{"formula": "CsRb3Se2", "sg": "P-4m2", "xc": "WC", "V/N [Å³/atom]": 43.6}
{"formula": "HfAg2In", "sg": "Fm-3m", "xc": "r2SCAN-L", "V/N [Å³/atom]": 19.2}
{"formula": "ZnHfBi", "sg": "P4/nmm", "xc": "vdW-DF2", "V/N [Å³/atom]": 25.2}
{"formula": "CsRbLi₂Zn₂O₄", "sg": "C222", "case": "-2% uniaxial strain along [001]", "xc": "DFT (r2SCAN)", "V/N [Å³/atom]": 14.5}
{"formula": "Mg₂Pd₃Sb", "sg": "P3̄m1", "xc": "DFT (r2SCAN)", "V/N [Å³/atom]": 16.6}
{"formula": "Na₄GaI₅", "sg": "C2/m", "xc": "rev-vdW-DF2", "V/N [Å³/atom]": 34.2}
{"formula": "Pb₄SnTe₅", "sg": "R3̄m", "case": "-2% biaxial strain in the (0001) plane", "xc": "DFT (r2SCAN)", "V/N [Å³/atom]": 33.7}
{"formula": "Y₂Mn₃RuSi₄", "sg": "C222", "xc": "DFT (r2SCAN)", "V/N [Å³/atom]": 16.1}